LaN₂W (space group P4/mmm) was studied in r²SCAN, where its average DOS within approximately ±0.2 eV of the Fermi level equals 0.322 states/eV per atom, its ⟨vF⟩ equals 6.975 10⁵ m/s, its direction-averaged Drude plasma frequency equals 5.631 eV, its in-plane Drude plasma frequency equals 6.202 eV, its bare c-axis plasma frequency ωp,c equals 4.266 eV and its directionally averaged resistivity–mean free path product equals 11.72 10⁻¹⁶ Ω m².

Within HSE06, Ge₂Se₃ (space group R3̄m) is found to have an average DOS within approximately ±0.2 eV of the Fermi level of 0.370 states/eV per atom.

Co₂CuHf (space group P4/mmm) (using the HfRh₂Cu cell parameters) was studied in LDA, where its average DOS within approximately ±0.2 eV of the Fermi level equals 1.064 states/eV per atom, its ⟨vF⟩ equals 1.717 10⁵ m/s, its spin polarization near the Fermi level equals -76.84 % and its largest atomic spin magnetic moment equals 0.441 μB.

Within r²SCAN, Ge₂PdRu (space group P4/mmm) is found to have an average DOS within approximately ±0.2 eV of the Fermi level of 0.433 states/eV per atom, a ⟨vF⟩ of 5.488 10⁵ m/s, a direction-averaged Drude plasma frequency of 5.518 eV, an in-plane Drude plasma frequency of 5.450 eV, a bare c-axis plasma frequency ωp,c of 5.652 eV and a directionally averaged resistivity–mean free path product of 11.71 10⁻¹⁶ Ω m².

CuSbZn (space group Cmcm) was studied in rVV10 (remark: doubtful), where its average DOS within approximately ±0.2 eV of the Fermi level equals 0.309 states/eV per atom.

Within PBEsol, LuPd (space group Pm3̄m) (using the ScPd cell parameters) is found to have an average DOS within approximately ±0.2 eV of the Fermi level of 0.510 states/eV per atom and a ⟨vF⟩ of 8.183 10⁵ m/s.

Within LDA, Cr3Si (space group Fm-3m) (-1.6% uniaxial strain along [001]) (remark: doubtful) is found to have an average DOS within approximately ±0.2 eV of the Fermi level of 0.772 states/eV per atom, a ⟨vF⟩ of 2.322 10⁵ m/s, a spin polarization near the Fermi level of -45.20 % and a largest atomic spin magnetic moment of 1.531 μB.

RuNi2Al3 (space group P4/mmm) was studied in WC, where its average DOS within approximately ±0.2 eV of the Fermi level equals 0.376 states/eV per atom.